Calculated properties

m-HfO2, F-on-O substitution, defect charge +1, O site with CN = 3, C1 point symmetry; PBEsol at r2SCAN's lattice; mean separation of the defect's fluorine atom from 2 neighbouring hafnium atoms: 2.169 Å